First-principles data

[HSE12] Cl4Se3TeZr2 (Cm, no. 8): calculated band gap Eg = 1.80 eV
[HISS] Cd2HgTe4Zn (P3m1, no. 156), under +6.75% shear between [0001] and [11-20]: calculated band gap Eg = 1.28 eV